Simulation summary

Nb hopping between interstitial positions in TiC in Fm-3m was studied in PBEsol on r2SCAN geometries (remark: not checked against measurements), where its migration barrier in all three dimensions equals 2.77 eV, its highest saddle-point energy along the Nb diffusion path relative to bulk Nb equals 10.86 eV, its ΔE (true interstitial − most stable form, on a host atom's site) equals 1.21 eV and its migration barrier for purely interstitial diffusion, without occupying a host lattice site equals 1.56 eV. a SrZrO3/BaZrO3 superlattice (perovskite structure, (111) orientation) (P-1 symmetry, alternating blocks of 2 and 2 cation planes, mechanically free) was studied in PBEsol (remark: not checked against measurements; its symmetry isn't settled; a negative frequency is imaginary), where its ω_min of the optical phonons at Γ (40-atom cell, nonanalytic term excluded) equals -12 cm-1 and its highest optical phonon frequency at q = 0 (40-atom cell, no non-analytical correction) equals 785 cm-1. A gain peak (mostly the rock of CH3 bonded to N; the 3rd highest in wavenumber of 4 such) in the infrared difference spectrum (after less before, reacting groups only, field normal to the surface, 20 cm-1 line width) of the step Hf(NMe2)4 → Hf(NMe2)3* + NMe2* on bare (10-10) facet of GaN (in-plane cell area of 1.0 nm²) was studied in r2SCAN+rVV10 (remark: the product may have lower forms), where its wave number (harmonic) equals 1171 cm-1. Within rev-vdW-DF2 with HSE06 band edges, an interstitial F atom in sphalerite (ZnS) (chemical potentials referenced to the elemental phases) (remark: a lower state may be missing; not checked against measurements) is found to have a formation energy for E_F in the middle of the band gap of -1.77 eV and a stable charge state q at midgap E_F of -1 e. the bimolecular gas-phase exchange Mo(CH2CHCH2)4 + Zn(C2H5)2 → Mo(CH2CHCH2)3(C2H5) + Zn(CH2CHCH2)(C2H5) was studied in ωB97X-D3(BJ), where its length of the reacting Mo–C bond in the first reactant equals 2.29 Å, its Mayer bond order of the first reactant's reacting molybdenum–carbon bond equals 1.93, its atomic charge of Mo in the first reactant from Hirshfeld population analysis equals 0.48 e, its length of the reacting Zn–C bond in the second reactant equals 1.96 Å, its Mayer bond order of the reacting Zn-C bond in the second reactant equals 0.97 and its net atomic charge of Zn in the second reactant from Hirshfeld analysis equals 0.48 e. Within optB86b-vdW on r2SCAN geometries, Ca diffusion by exchange with a vacancy in IrSi in Pnma (substitutional on the Si site, paired with a Si vacancy, b < a < c setting) (remark: not checked against measurements; may not be converged with the cell's size; the host rearranges differently round the pair and the lone vacancy) is found to have a solute–vacancy binding enthalpy at 0 K (positive when the pair is bound) of 1.73 eV. a single Rh interstitial in amorphous SiO2 containing one OH group for every six Si atoms (net charge +3, Fermi energy at midgap, cell average over ground-state sites) was studied in DD-PBE0 on r2SCAN geometries (remark: not checked against measurements; the glass is a bond-switching model), where its solution energy relative to a free Rh atom equals 3.63 eV. A substitutional Ca impurity at the As site in As2Se3 in C2/m (Wyckoff position 4i, 6-fold coordinated by Se, average bond length 2.68 Å) was studied in r2SCAN+rVV10, where its nearest-neighbour distance d_NN of Ca (neighbour: Se), charge -1 equals 2.84 Å and its Ca off-site displacement, q = -1 equals 0.21 Å. Within HSE06, Ga_As near the interface of Al2O3-capped, cation-terminated In0.5Ga0.5As(001) (IF 1, upper cation-terminated (001) In0.5Ga0.5As face against Al2O3, depth 5.0 Å in In0.5Ga0.5As, NN: 2 Ga, 2 In) (remark: one site in one model; this method missed its lab check) is found to have an E_T,vert(0→-1) − E_V(In0.5Ga0.5As) of 0.71 eV, a Franck-Condon shift in the final state of the 0 → -1 charge transition of 0.29 eV, an E_T,vert(-1→0) − E_V(In0.5Ga0.5As) of 0.18 eV, a Franck-Condon shift in the final state of the -1 → 0 charge transition of 0.25 eV and a ΔQ (0/-1) of 4.8 amu^½ Å. Within rev-vdW-DF2 on r2SCAN+rVV10 geometries, one triplet O2 molecule in Y2O3 glass (at the bottleneck of one simulation cell, centered 1.78 Å from the nearest atom of the unperturbed glass, shortest guest–host contact O···O 2.12 Å) (remark: not checked against measurements; a learned potential made the glass; bonds of the glass change; the search can miss sites where the gas takes an electron or reacts; for the intact gas, which may also react with the glass; the gas reacts beyond the saddle; the gas is partly an ion, which semilocal DFT favours; some of the gas's spin passes to the glass; a lower path may be missing; the top is approximate, as no saddle converged) is found to have a bottleneck energy of the easiest permeation path through the glass, relative to the permeant in vacuum of 2.79 eV. A surface Ta atom (bonded to 5 N, and to Cl of the adsorbate; 0.6 Å below the adsorbate-free surface's top heavy atom; one of 2 alike) beside intact adsorbed BCl3 on bare cubic TaN(100), distorted (coverage 0.65 per nm²) was studied in r2SCAN ΔSCF on r2SCAN+rVV10 geometries (remark: its lab check passed, but had no case like this; the thin slab distorts; the surface is metastable, as it has a lower form; the slab is probably too thin, so it may be 0.4 eV off; a bond of the surface opens), where its ΔBE(Ta 4f7/2) vs. the substrate peak equals -0.15 eV, its Ta 4f7/2 initial-state shift vs. the substrate line equals -0.27 eV and its final-state contribution to the Ta 4f7/2 core-level shift relative to the substrate peak equals 0.12 eV. An O atom (bonded to 2 In and 1 Ga; 4.00 Å from the defect) at interstitial H (charge -1; as H on metal; nearest metals In at 1.8 Å, In at 2.0 Å, Ga at 2.7 Å, In at 3.5 Å and In at 3.6 Å) in amorphous indium-gallium oxide (2:1 In:Ga) was studied in LAK on r2SCAN geometries (remark: such values missed their lab check; a learned potential made the glass; usually not the lowest form at this charge; includes a lasting rearrangement of the glass), where its oxygen-17 quadrupolar coupling C_Q equals 5.13 MHz. An interstitial Cu atom adjacent to a substitutional Lu impurity at the Hf site in monoclinic HfO2 in P21/c (charge +1, spin 1/2, about C1 symmetry, nucleus: Cu with 4 O at 1.90 to 1.92 Å and 2 Hf at 2.55 Å, part of the defect and with the most spin) was studied in r2SCAN on HSE06 geometries, where its Voronoi atomic spin population ρ equals 0.564 electrons. Within ωB97M-V//ωB97X-D3(BJ), the gas-phase reaction WCl4F2 + HF → WCl3F3 + HCl is found to have a quantum tunnelling correction factor at 100 °C from the Eckart model for the highest transition state of 1.2, a quantum tunnelling correction factor at 200 °C from the Eckart model for the highest transition state of 1.1, a quantum tunnelling correction factor at 300 °C from the Eckart model for the highest transition state of 1.1 and a quantum tunnelling correction factor at 400 °C from the Eckart model for the highest transition state of 1. Within r2SCAN+rVV10 with HSE06 band edges, B on Bi's site in rhombohedral Bi2Se3 in R-3m (in the growth that favours it most, with chemical potentials relative to the elements of -0.44 eV for B and -1.04 eV for Bi) (remark: not checked against measurements) is found to have a charge-state 0 formation energy (E_F at the VB maximum) of 1.03 eV, a charge-state -2 formation energy (E_F at the VB maximum) of 3.53 eV and a formation energy for E_F in the middle of the band gap of 1.03 eV. Within r2SCAN on r2SCAN+rVV10 geometries, one H2 molecule in amorphous SnO2 (at one cell's bottleneck, in a ring of 5 Sn and 5 O atoms, centred 1.66 Å from the nearest atom of the undisturbed glass, closest contact H to O 1.70 Å) (remark: not checked against measurements; a learned potential made the glass; for the intact gas, which may also react with the glass) is found to have a bottleneck energy of the easiest permeation path through the glass, relative to the permeant in vacuum of 1.51 eV and a diffusion barrier (highest point on the lowest-barrier path through the glass, relative to the lowest-energy site) of 1.29 eV. Within r²SCAN, an O self-interstitial adjacent to a substitutional Sn impurity at the Si site in α-quartz SiO2 (lowest formation energy configuration for each q) (remark: the supercell may bias an open shell's anisotropy; not checked against measurements) is found to have a strain derivative of the defect formation energy, dE_f/dε, for biaxial tension in the (001) plane, q = +2, E_F at the VBM of -54 meV/%, a rate of change of the formation energy with uniaxial-stress tensile strain along [100], q = +2, Fermi energy at the valence band edge, lowest value over orientations of -60 meV/% and a maximum strain derivative of the defect formation energy over orientations, uniaxial tension along [100], charge state +2, Fermi level at the VBM of 29 meV/%. the gas-phase reaction IrCp(CO)(SMe2) → IrCp(SMe2) + CO was studied in a collision-limit estimate on CCSD(T)//PBE0-D3(BJ) (remark: not checked against measurements; a ground state's spin is unsure), where its upper-bound log10 k(p→∞) at 400 °C, with k in s⁻¹ equals -2.8. a hexagonal wurtzite Al0.75Y0.25N(0001) slab between the Zr-terminated (111) surfaces of two ZrN electrodes shorted together (8 cation layers thick, ordered alloy with minority cations in zigzag chains, rock-salt ZrN strained to match the film, abrupt interfaces, single domain) was studied in LDA on r2SCAN+rVV10 geometries (remark: the same calculation in HSE06 missed its lab check; carriers spilled into the film in r2SCAN+rVV10, so barriers and fields reflect a pinned band edge, not the interface), where its Φ_n (P pointing away from the interface) equals -0.51 eV, its Schottky barrier for electrons Φ_Bn (P toward the contact) equals 1.04 eV, its Φ_p (P pointing away from the interface) equals 3.28 eV and its hole Schottky barrier height with polarization pointing toward the interface equals 1.73 eV. SiH2I2 on the Si-terminated (10-12) surface of TaSi2 precovered with 9.2 Cl/nm² (in-plane cell area 1.53 nm²) was studied in rev-vdW-DF2 (remark: this method missed its lab check on clean surfaces; the surface itself rearranges; the layer rearranges into a lower form than its reference; it may split as it lands; an adsorbed state may be short-lived; may include a further rebuilding of the surface; the layer is metastable; it binds differently on the clean surface), where its shift in adsorption energy vs. the clean surface (positive if weaker) equals 0.81 eV. Within optB86b-vdW on r2SCAN geometries, a substitutional Pd impurity at the W site in W2N in I41/amd (remark: not checked against measurements; the host's order may not be its lowest) is found to have a Pd impurity formation energy, referenced to bulk Pd and bulk W of 0.42 eV. Within harmonic transition-state theory on RPBE//rev-vdW-DF2, the reaction MoCp2Cl2* → Mo(cyclo[CCHCHCHCH])CpCl2* + H* on Mo(110) precovered with 11.4 Si per nm² (1.75 nm² cell) (remark: the surface itself rearranges; may be too fast, as any rise to the separated fragments isn't counted) is found to have a common logarithm of the reaction probability per molecule striking the surface from the gas at 300 °C of -15.5. Se on O's site in cubic Sc2O3 in Ia-3 was studied in G₀W₀@r2SCAN + r2SCAN relaxation energies (remark: a charge may not be stable; the host's gap may be too narrow; not converged with the cell's size; not checked against measurements), where its (2+/0) transition level above the valence band equals 2.35 eV. Within r2SCAN+rVV10, a lone Os ad-atom on Au(100) is found to have a nearest-neighbour distance to Au at the saddle point for the most facile hop of 2.53 Å, an elevation above the unadsorbed surface's outermost atom at the activated state of the easiest hop of 1.88 Å, a QTAIM (Bader) charge at the saddle point of the lowest-barrier hop of 0.26 e and an abs(m_s) of the adatom from Hirshfeld partitioning, saddle point of the lowest-barrier hop of 3.22 μ_B. Within RPBE on PBEsol geometries, P on Ag's site at the 1/2⟨110⟩ edge dislocation in Ag in Fm-3m (b = 1/2⟨110⟩, ξ ∥ ⟨112⟩, (111) glide plane, defect repeated periodically every 9.9 Å along the line) (remark: the same calculation in r2SCAN missed its lab check) is found to have a dislocation binding energy E_b (E_b > 0 means attraction) of 0.23 eV. OH/GaAs(100)(2×2) with As–S dimer termination (intact molecule, surface coverage 0.78 nm^-2) was studied in rev-vdW-DF2//r2SCAN+rVV10 (remark: not checked against measurements; a self-trapped state could be lower; the gap nearly closes, so it's sensitive to the cell and method; a bond of the surface opens), where its adsorbate binding energy E_b (more negative = stronger binding) equals -2.34 eV. Within B3LYP-D4/C-PCM, aqueous In-As scission with HF as the etching species (In(OH)2(H2O)-AsH2 cluster for InAs) (6 additional explicit waters, etchant concentration 1 mol/L, via initial coordination of the entering group to the metal) (remark: this method missed its lab check; the metal has fewer neighbors than in many solids, so may react far more easily than its film; the metal may hold too few waters; ωB97M-V's barriers on metals are below measured ones) is found to have a ΔG at 25 °C from the lower to the upper of the two points defining the ωB97M-V barrier of 90.1 kJ mol⁻¹. A Zn atom (with a share of the trapped electrons; neighbours O at 1.91, 2.00 and 2.09 Å; nearest metal In at 2.51 Å; 3.61 Å from the defect) at interstitial H (charge -1; as a hydroxyl; nearest metals Zn at 2.5 Å, In at 2.6 Å, In at 2.8 Å, Zn at 2.8 Å and In at 3.5 Å) in amorphous indium-zinc oxide (1:1 In:Zn) was studied in HSE06 ΔSCF on r2SCAN geometries (remark: not checked against measurements; a learned potential made the glass; it may ionize in a larger cell; metals trap two of the electrons, and in HSE06 such forms are almost never as stable as charge +1; includes a lasting rearrangement of the glass; without the cell's charged background, about 0.2 eV higher per unit of positive charge), where its core-electron binding energy shift ΔCEBE of Zn 2p from the Zn mean in the defect-free film equals -0.11 eV. Within r2SCAN on r2SCAN+rVV10 geometries, a C atom (in C5H7O2, which has no bond to the surface; bonded to 3 H and C; one of 2 alike) of reacted acetylacetone (enol) (split into C5H7O2 (with no bond to the surface) and H (on N)) on AlN(10-10) slab with each top Al terminated by a single NH2 and each top N by a single H (1.08 nm⁻² coverage) (remark: other products may be lower) is found to have a C Bader charge (ground state) of -0.01 e, a Bader charge on core-ionised C, counting the hole's positive charge of -1.12 e, a gain in QTAIM electron population of the adsorbate due to the core hole (exaggerates the charge transfer) of 0.09 and an initial-state C 1s CLS range over like atoms (max − min) of 0.08 eV. Within a mean-field microkinetic model on rev-vdW-DF2 (worse than guessing on published processes), thermal ALD of W on W(110) from W(CO)6, then N2H4 (doses: 10 Pa for 2 s then 100 Pa for 10 s, with 5 s purges) (remark: this model missed its lab check; the model has no sink for the precursor's carbon, so any that stays limits growth; saturation is unsure, as dense layers rebuild the surface; no growth of W, with solid W2N favoured; that may be false, as this functional puts deposition too far uphill) is found to have a net growth per cycle (GPC) of W at 100 °C of 0.00 atoms/nm², a net growth per cycle (GPC) of W at 200 °C of 0.00 atoms/nm² and a net growth per cycle (GPC) of W at 300 °C of 0.00 atoms/nm². Within RPBE at r2SCAN's lattice, a Si-on-Hf antisite defect adjacent to a substitutional P impurity at the Si site in HfSiO4 in I41/amd (C1-symmetric defect with net charge -1) is found to have an interatomic distance d_P–O from the defect P, averaged over 4 adjacent O atoms of 1.549 Å. Cl hopping between interstitial positions in Nb2N in P-31m (Cl on the N site with that atom kicked out in the ground state, at the highest saddle point for 3D diffusion, where Cl has 5 Nb and 3 N neighbors) was studied in r²SCAN (remark: rough, from a coarse k-mesh), where its V_rel equals 21.7 Å³.